DFT results

Calculations on Nb2CSe2 [R-3m] with r2SCAN+rVV10 yield a magnetic moment of 0.0 Bohr magnetons per atom.
With optB86b-vdW, we obtain for NH4(Cl2)2Cl [I-42m] a magnetic moment of 0.0 Bohr magnetons per atom.